DFT results

A Zn atom (bonded to 5 O; to 4 O without the defect; 3.15 Å from the defect) at an O vacancy holding two H (charge 0; as two H on metals; the missing O was bonded to 2 In and 2 Zn; nearest metals Zn at 2.1 Å, Zn at 2.2 Å, In at 2.2 Å, In at 2.5 Å and Zn at 3.5 Å) in amorphous phase of In-Ga-Zn-O with 1:1:2 cation stoichiometry was studied in LAK on r2SCAN geometries (remark: such values missed their lab check; a learned potential made the glass), where its nuclear quadrupole coupling constant C_Q of ⁶⁷Zn equals 27.2 MHz.
Te-doped monoclinic Hf₀.₅Zr₀.₅O₂ (P21/c) with 6.25% of cation sites substituted (0 GPa, Hf₁₅Zr₁₅Te₂O₆₄ quasirandom supercell, single configuration) was studied in GGA-PBEsol (remark: not checked against measurements), where its mean optical dielectric constant equals 5.28.
Within r2SCAN+rVV10, HfCl4 adsorbed on a full inhibitor layer of benzoic acid (bound by PhCOOH + NH2* → C7H5O2* + NH3; 4.3 per nm²) on a-Si₃N₄ with 4.3 NH₂/nm² and 4.3 NH/nm² (lateral cell area: 1.16 nm²) (remark: one patch of a glass that a learned potential made; the slab has a lower form) is found to have a d_min(Hf_molecule–H_inhibitor) of 2.99 Å, a height of the precursor Hf atom above the topmost heavy atom of the undisturbed layer of 1.7 Å and a net charge of the adsorbed molecule by Bader charge analysis of -0.01 e.
An inhibitor layer of dichlorodimethylsilane (bound by SiMe2Cl2 → SiC2H5Cl2* + ½ H2) on bare (0001) face of ruthenium (lateral cell area: 1.57 nm²) was studied in optB88-vdW//r2SCAN+rVV10 (remark: r2SCAN+rVV10 missed its lab check on layers' densities and losses), where its reaction energy per newly adsorbed molecule as the surface density rises from 0 to 0.6 molecules/nm² equals -0.61 eV.
Within PBEsol ΔSCF on r2SCAN+rVV10 geometries, a surface Hf atom (bonded to 6 O, and to N of the adsorbate; 0.9 Å below the adsorbate-free surface's top heavy atom; one of 3 alike) beside the adsorbed product of the step HfCp(NMe2)3 → Hf(C5H5)(NMe2)2* + NMe2* on clean m-HfO₂(1̄11) (0.76 nm⁻² coverage) (remark: its lab check passed, but had no case like this; the product may have lower forms; less sure for a transition metal in a compound) is found to have a XPS chemical shift of Hf 4f7/2 from the substrate component of -0.09 eV.
Within ωB97X-D3(BJ), gaseous RuF(CO)3 (name: tricarbonylfluororuthenium) is found to have a Hirshfeld atomic charge of Ru of 0.37 e, a Hirshfeld atomic charge of F of -0.40 e, a minimum Hirshfeld charge on a single CO ligand of -0.10 e, a most positive Hirshfeld fragment charge of any coordinated CO of 0.07 e, a Hirshfeld Nα − Nβ for the Ru atom of 0.98 and a Hirshfeld Nα − Nβ for the F atom of 0.01.
Within r²SCAN, an O atom (bonded to 1 In, 1 Ga and 2 Zn; 3.11 Å from the defect) at interstitial H (charge -1; as H on metal; nearest metals Zn at 1.6 Å, Ga at 1.8 Å, In at 3.0 Å, Zn at 3.5 Å and In at 3.5 Å) in amorphous phase of In-Ga-Zn-O with 2:1:2 cation stoichiometry (remark: not checked against measurements; a learned potential made the glass; usually not the lowest form at this charge; includes a lasting rearrangement of the glass; without the cell's charged background, about 0.2 eV higher per unit of positive charge; with the core hole its sign may differ) is found to have an O 1s XPS binding energy shift (initial-state approximation) referenced to the mean of all O sites in the defect-free film of 0.37 eV and an initial-state O 1s core-level shift (CLS) from the same atom's binding energy in the pristine structure of 0.13 eV.
Within LAK on r2SCAN geometries, a Zn atom (bonded to 4 O; 3.43 Å from the defect) at an O vacancy holding two H (charge 0; as two H on metals; the missing O was bonded to 1 In and 2 Ga; nearest metals Ga at 1.6 Å, In at 2.2 Å, Ga at 2.5 Å, Zn at 2.9 Å and Ga at 3.6 Å) in amorphous InGaZnO4 of low density (5.53 g/cm³) (remark: such values missed their lab check; a learned potential made the glass) is found to have a nuclear quadrupole coupling constant C_Q of ⁶⁷Zn of 14.6 MHz.
Within RPBE//rev-vdW-DF2, the reaction Al(acac)(CH3)2* → Al(acac)(CH3)* + CH3* on Rh(111) (acac: acetylacetonate) (remark: this method puts whole depositions too far uphill; a bond is so stretched that an adsorbate may be little more than its pieces) is found to have a reaction energy at infinite separation of the adsorbed species of -0.39 eV.
AlEt3 adsorbed on Si(110), with one H on each top Si atom (not dissociated, surface concentration 0.80E14 cm-2) was studied in r2SCAN+rVV10, where its total Bader charge summed over the adsorbate atoms, net of nuclear charge equals -0.01 e and its ΔE_vac on adsorption equals 0.16 eV.
Within r2SCAN+rVV10, aluminum substituted for titanium at the head-to-tail 90° (101) domain boundary in tetragonal PbTiO₃ (charge: -1, defect position (nonpolar parent cell): (0.5, 0.5, 0.5), domain-wall area per defect: 89 Å²) (remark: not checked against measurements; a lower bound) is found to have a domain-wall motion barrier without the defect, for the same wall area of 0.043 eV.
Within ωB97M-V//ωB97X-D3(BJ), the gas-phase dissociation FeCp2 → FeCp + Cp (remark: not checked against measurements; a ground state's spin is unsure) is found to have a bond cleavage energy at 0 K of 4.26 eV.